Calculated properties

Q: What does harmonic transition-state theory on rev-vdW-DF2 give for the reaction CoCp2* → Co(cyclo[CCHCHCHCH])(Cp)* + H* on Co/Si-terminated CoSi(100) precovered with 2.6 N(CH3)2 per nm² (supercell area of 1.56 nm²) (remark: this method missed its lab check on clean surfaces' barriers; any barrier to entering the layer is left out; may be too fast, as any rise to the separated fragments isn't counted)?
A: The log10 of the reaction probability per collision from the gas (300 °C, if the layer doesn't block it) is -0.1.

Q: What does harmonic transition-state theory on optB88-vdW//rev-vdW-DF2 give for SiHCl₃* → SiCl₃* + H* on the Si-terminated tetragonal MoSi₂(112) surface with 1.8 C₆H₆/nm² preadsorbed (supercell area of 1.65 nm²) (remark: the same calculation in rev-vdW-DF2 missed its lab check on clean surfaces' barriers; any barrier to entering the layer is left out; only an estimate, as no saddle converged; may be too fast, as any rise to the separated fragments isn't counted)?
A: The log10 of the reaction probability per collision from the gas (300 °C, if the layer doesn't block it) is -1.9.

Q: What does harmonic transition-state theory on RPBE//rev-vdW-DF2 give for the reaction AlI3* → AlI2* + I* on Al/Sc-terminated Al3Sc(111) precovered with 2.5 (MeCp) per nm² (supercell area of 2.03 nm²) (remark: the surface itself rearranges; may include a further rebuilding of the surface; may be too fast, as any rise to the separated fragments isn't counted)?
A: The log10 of the reaction probability per collision from the gas (300 °C, if the layer doesn't block it) is -9.6.

Task: estimate the harmonic transition-state theory on optB88-vdW//rev-vdW-DF2 result for the reaction Cu(dmap)2* → Cu(dmap)* + dmap* on Al-terminated θ-CuAl2(001) precovered with 16.4 H per nm² (1.83 nm² cell, dmap: 1-dimethylamino-2-propoxide) (remark: the same calculation in rev-vdW-DF2 missed its lab check on clean surfaces' barriers; the surface itself rearranges; the layer rearranges into a higher form than its reference, and a lower one may exist; may include a further rebuilding of the surface; may be too fast, as any rise to the separated fragments isn't counted).
Answer: log10 of the reaction probability per collision from the gas (300 °C, if the layer doesn't block it) 0.0